Simulation summary

When solute Co atoms in IrO2 (iridium oxide) (P42/mnm, tetragonal) (element-rich limits at μi = μi(pure element) or where a vacancy formation energy reaches zero, other compounds neglected) is calculated with PBEsol on r2SCAN geometries (remark: the same calculation in r2SCAN missed its lab check; this route is in doubt), the Q (V_Ir mechanism, equilibrium, Ir-rich, from the most stable site) is 7.17 eV and the equilibrium activation energy for diffusion by the Ir vacancy mechanism, relative to its most stable site (O-rich limit) is 4.51 eV.